First-principles data

DFT-r2SCAN run on LuScIn (P63/mmc) finished: computed energy band gap = 0.00 eV
DFT-r2SCAN run on MgNiSn3 (Cmmm) finished: bare conduction-electron plasma energy E_p = 4.72 eV, smallest principal value of unscreened ħω_p = 3.24 eV, lowest-energy plasmon = 13.54 eV, plasmonic quality factor −ε_1/ε_2 at 633 nm = 0.25, solar absorptivity of the opaque material = 36 %, daylight transmittance of a 10 nm film = 20 %